Simulation summary

rhombohedral N2 O2 Pt1 (R-3m, No. 166)
functional: HSE06
calculated band gap: 3.35 eV

orthorhombic CH3CsN2O (P212121, No. 19)
functional: r2SCAN+rVV10
elastic constant (C11): 36.3 GPa
elastic constant (C12): 19.4 GPa
elastic constant (C13): 19.4 GPa
elastic constant (C22): 40.9 GPa
elastic constant (C23): 21.8 GPa
elastic constant (C33): 24.2 GPa

LaSBr (P21/c)
functional: r2SCAN+rVV10
field gradient Vzz (La): -5.76 ×10²¹ V/m²
field gradient's asymmetry (La): 0.88
quadrupole coupling size (La): 28.7 MHz
highest NQR line (La): 5.64 MHz
field gradient Vzz (S): -0.99 ×10²¹ V/m²
field gradient's asymmetry (S): 0.66

orthorhombic Ag1 Cd2 F8 Tl1 (Pmmm, No. 47)
functional: r2SCAN
absorption of a small sphere in water (400 to 700 nm): 0.88 μm²/μm³
absorption of a small sphere in water (700 to 1350 nm): 1.1 μm²/μm³

orthorhombic Mg2 Ni5 P3 (Cmc21, No. 36)
functional: r2SCAN
states at the Fermi level: 0.51 per eV per atom

orthorhombic Ge1 Ni5 (Cmmm, No. 65)
functional: r2SCAN
mean Bader basin volume (Ni): 10.6 Å³
mean Bader basin volume (Ge): 12.3 Å³

La3EuO4Cl4 (Pmm2)
functional: r2SCAN shifted to the HSE06 gap
refractive index at long wavelengths: 1.93
electronic permittivity: 3.74
refractive index at 589 nm: 1.99
birefringence at long wavelengths: 0.074
birefringence at 589 nm: 0.118
onset of direct absorption at 1 per μm: 2.75 eV

orthorhombic Ir1 Rh3 (Cmmm, No. 65)
functional: r2SCAN
calculated band gap: 0.00 eV

monoclinic Pt1 Ru1 Sb6 (C2/m, No. 12)
functional: r2SCAN+rVV10
states at the Fermi level: 0.003 per eV per atom

monoclinic Ag1 Br6 K1 Y1 (C2, No. 5)
functional: r2SCAN+rVV10
field gradient Vzz (K): -0.49 ×10²¹ V/m²
field gradient's asymmetry (K): 0.27
quadrupole coupling size (K): 0.708 MHz
highest NQR line (K): 0.358 MHz
field gradient Vzz (Ag): -7.09 ×10²¹ V/m²
field gradient's asymmetry (Ag): 0.00

rhombohedral Cr1 O2 Pt1 (R-3m, No. 166)
functional: r2SCAN+U
formation energy: -1.65 eV/atom

orthorhombic Mg1 Mn2 O9 P2 (Pnma, No. 62)
functional: r2SCAN+U
electrons per atom (filled shells, Mn 3d): 4.9
band centre from the valence band top (filled shells, Mn 3d): -3.79 eV
electrons per atom (filled shells, P 3p): 1.0
band centre from the valence band top (filled shells, P 3p): -6.40 eV
electrons per atom (filled shells, O 2p): 5.1
band centre from the valence band top (filled shells, O 2p): -4.08 eV

tetragonal Y2 Zn1 (I4/mmm, No. 139)
functional: r2SCAN
elastic constant (C11): 97.1 GPa
elastic constant (C12): 28.1 GPa
elastic constant (C13): 36.8 GPa
elastic constant (C33): 80.0 GPa
elastic constant (C44): 45.3 GPa
elastic constant (C66): 33.9 GPa

tetragonal Ag1 Sb1 Se2 (I41/amd, No. 141)
functional: r2SCAN
formation energy: -0.19 eV/atom
measured: Ag1 Sb1 Se2 (Fm-3m): formation enthalpy = -91 kJ/mol (298 K, EMF)

monoclinic Cl6 In1 Rb2 Ti1 (P21/c, No. 14)
functional: r2SCAN+U+rVV10
volume: 29.6 Å³/atom

orthorhombic B2 Co2 Mg1 (Fddd, No. 70)
functional: r2SCAN
colour CIELAB (L*): 73
colour CIELAB (a*): 6
colour CIELAB (b*): 5
colour CIELAB (C*): 8